According to r2SCAN+rVV10, PCl₃ on clean NiAl(110) (coverage 1.08 per nm², reacted: split into P (on Al and Ni) and 3 × Cl (on Al and Ni), 3 P-Cl bonds opened) (remark: this method missed its lab check; other products may be lower) has a reactive adsorption energy from the gas (negative if exothermic) of -4.36 eV.
According to r2SCAN+rVV10, SiCl₄ adsorbed on fluorinated bixbyite In₂O₃(111) with 10.1 F per nm² (coverage 0.56 per nm², reacted: split into SiFCl2 (with F from the surface, on In and O) and 2 × Cl (on In), 2 Si-Cl bonds opened) (remark: not checked against measurements; one of several forms of this termination; other products may be lower) has a reactive adsorption energy from the gas (negative if exothermic) of -2.25 eV.
According to r2SCAN+rVV10, XeF2 adsorbed on Ru(0001), with a full layer of H in fcc hollows (coverage 0.99 per nm², reacted: split into Xe (unbound), F (on Ru) and HF (with H from the surface, unbound), 2 Xe-F bonds opened) (remark: not checked against measurements; other products may be lower) has a reactive adsorption energy from the gas (negative if exothermic) of -4.10 eV.
At the RPBE-D3//r2SCAN+rVV10 level, H₂S on non-hydrogen-terminated diamond(100)(2×1) with symmetric dimer rows (coverage 0.99 per nm², reacted: split into SH (on C) and H (on C), 1 S-H bond opened) (remark: the same calculation in r2SCAN+rVV10 missed its lab check; other products may be lower) shows a reactive adsorption energy from the gas (negative if exothermic) of -2.57 eV.
At the HSE06-D3//r2SCAN+rVV10 level, HCl adsorbed on hydroxylated monoclinic ZrO2(001), with 7.5 bridging OH per nm² (coverage 0.93 per nm², reacted: split into Cl (on Zr) and H (on O), 1 Cl-H bond opened) (remark: not checked against measurements; other products may be lower) shows a reactive adsorption energy from the gas (negative if exothermic) of -1.58 eV.
At the HSE06-D3//r2SCAN+rVV10 level, H₂O₂ adsorbed on the hydroxylated bixbyite Y₂O₃ (111) surface (3.1 bridging OH nm⁻²) (coverage 0.52 per nm², reacted: split into O2H (on Y) and H (on O), 1 O-H bond opened) (remark: not checked against measurements; other products may be lower) shows a reactive adsorption energy from the gas (negative if exothermic) of -2.13 eV.
According to RPBE-D3//r2SCAN+rVV10, HfBr4 adsorbed on amorphous Si3N4 with 4.3 NH2 and 4.3 NH per nm² (coverage 0.86 per nm², reacted: split into HfBr3 (on N) and Br (on Si), 1 Br-Hf bond opened) (remark: not checked against measurements; one small patch, and a learned potential made the glass; the surface is metastable, as it has a lower form; other products may be lower) has a reactive adsorption energy from the gas (negative if exothermic) of -2.36 eV.
At the r2SCAN+rVV10 level, HfCl₄/O-terminated TiN(111), the O filling every site of the would-be next N layer (coverage 1.08 per nm², reacted: split into HfCl3 (on O) and Cl (on Ti), 1 Hf-Cl bond opened) (remark: not checked against measurements; an idealized termination; other products may be lower) shows a reactive adsorption energy from the gas (negative if exothermic) of -1.64 eV.
According to RPBE-D3//r2SCAN+rVV10, Hf(NEt2)4 adsorbed on amorphous SiO2 with 4.1 OH per nm² (coverage 0.34 per nm², reacted: HfC16H41N4 (with H from the surface, on O)) (remark: the same calculation in r2SCAN+rVV10 missed its lab check; one small patch, and a learned potential made the glass; the surface is metastable, as it has a lower form; other products may be lower) has a reactive adsorption energy from the gas (negative if exothermic) of -2.22 eV.
At the RPBE-D3//r2SCAN+rVV10 level, SiH3(NMe2) adsorbed on bare Si0.5Ge0.5(100), with buckled dimers (p(2×2)) (coverage 0.82 per nm², reacted: split into SiH3 (on Ge) and C2H6N (on Si), 1 Si-N bond opened) (remark: the same calculation in r2SCAN+rVV10 missed its lab check; one random arrangement of the alloy; other products may be lower) shows a reactive adsorption energy from the gas (negative if exothermic) of -1.66 eV.
According to rev-vdW-DF2, ClF₃ on the clean Ta-terminated (0001) surface of θ-TaN (coverage 1.12 per nm², reacted: split into Cl (on Ta) and 3 × F (on Ta), 3 Cl-F bonds opened) (remark: the same calculation in r2SCAN+rVV10 missed its lab check; the surface is metastable, as it has a lower form) has a reactive adsorption energy from the gas (negative if exothermic) of -15.67 eV.
At the r2SCAN+rVV10 level, SiI4 adsorbed on bare Co(0001) (coverage 1.19 per nm², reacted: split into Si (on Co) and 4 × I (on Co), 4 I-Si bonds opened) (remark: this method missed its lab check) shows a reactive adsorption energy from the gas (negative if exothermic) of -6.05 eV.
According to ωB97M-V//r2SCAN+rVV10, H₂O₂ precursor or reactant on an unpassivated β-Ga₂O₃(010) surface (coverage 0.73 per nm², reacted: split into O2 (on Ga) and 2 × H (on O), 2 O-H bonds opened) (remark: the surface is metastable, as it has a lower form; other products may be lower) has a reactive adsorption energy from the gas (negative if exothermic) of -3.33 eV.
At the ωB97M-V//r2SCAN+rVV10 level, PCl₃ on hydroxylated monoclinic HfO₂(-111) with 2.3 terminal and 2.3 bridging OH per nm² (coverage 0.76 per nm², reacted: split into PCl2 (on Hf and O) and Cl (on Hf), 1 P-Cl bond opened) (remark: not checked against measurements; other products may be lower) shows a reactive adsorption energy from the gas (negative if exothermic) of -2.74 eV.
At the r2SCAN+rVV10 level, HBr on the AlN(0001) surface with 3/4 ML NH₂ and 1/4 ML NH₃ on the top Al atoms (coverage 1.00 per nm², reacted: split into Br (unbound) and H (on N), 1 Br-H bond opened) (remark: not checked against measurements; the slab has an unscreened polarization field; other products may be lower) shows a reactive adsorption energy from the gas (negative if exothermic) of -1.38 eV.
According to r2SCAN+rVV10, HexSH adsorbed on bare W(110) (coverage 0.88 per nm², reacted: split into C6H13S (on W) and H (on W), 1 S-H bond opened) (remark: this method missed its lab check; other products may be lower) has a reactive adsorption energy from the gas (negative if exothermic) of -4.10 eV.
At the rev-vdW-DF2//r2SCAN+rVV10 level, Pt(MeCp)Me3 adsorbed on bare Si(100), with buckled dimers (p(2×2)) (coverage 0.85 per nm², reacted: split into PtC8H13 (on Si) and CH3 (on Si), 4 Pt-C bonds opened) (remark: the same calculation in r2SCAN+rVV10 missed its lab check; other products may be lower) shows a reactive adsorption energy from the gas (negative if exothermic) of -3.92 eV.
According to HSE06-D3//r2SCAN+rVV10, CF(ads) on bare α-phase Al₂O₃(0001) (coverage 0.73 per nm², reacted: split into C (on Al and O) and F (on Al), 1 C-F bond opened) (remark: not checked against measurements; other products may be lower) has a reactive adsorption energy from the gas (negative if exothermic) of -2.70 eV.
At the vdW-DF2 level, SiH(NMe2)3 adsorbed on bare Ti(0001) (coverage 0.84 per nm², reacted: split into SiC6H17N3 (on Ti) and 2 × H (on Ti), 1 Si-H and 1 C-H bonds opened) (remark: the same calculation in r2SCAN+rVV10 missed its lab check; other products may be lower) shows a reactive adsorption energy from the gas (negative if exothermic) of -3.24 eV.
According to vdW-DF2, AlMe2Cl adsorbed on bare Re(0001) (coverage 0.95 per nm², reacted: split into AlC2H6 (on Re) and Cl (on Re), 1 Al-Cl bond opened) (remark: the same calculation in r2SCAN+rVV10 missed its lab check; counts from the monomer, though the vapour can be largely dimers; other products may be lower) has a reactive adsorption energy from the gas (negative if exothermic) of -0.87 eV.
At the vdW-DF2 level, Si(nPr)Cl3 adsorbed on bare Mo(110) (coverage 0.89 per nm², reacted: split into SiC3H7 (on Mo) and 3 × Cl (on Mo), 3 Si-Cl bonds opened) (remark: the same calculation in r2SCAN+rVV10 missed its lab check; other products may be lower) shows a reactive adsorption energy from the gas (negative if exothermic) of -4.22 eV.
According to RPBE-D3//r2SCAN+rVV10, atomic O adsorbed on hydroxylated MgO(111), with 13.1 bridging OH per nm² (coverage 1.09 per nm², reacted: O2H (with OH from the surface, on Mg)) (remark: not checked against measurements; other products may be lower) has a reactive adsorption energy from the gas (negative if exothermic) of -2.00 eV.
At the r2SCAN+rVV10 level, Si₂Cl₆ on clean InP(110) (coverage 0.68 per nm², reacted: split into Si2Cl5 (on P) and Cl (on In), 1 Si-Cl bond opened) (remark: this method missed its lab check; other products may be lower) shows a reactive adsorption energy from the gas (negative if exothermic) of -1.70 eV.
At the vdW-DF2 level, atomic N adsorbed on bare RuO2(110) (coverage 0.85 per nm², reacted: NO (with O from the surface, on Ru)) (remark: the same calculation in r2SCAN+rVV10 missed its lab check; other products may be lower) shows a reactive adsorption energy from the gas (negative if exothermic) of -4.09 eV.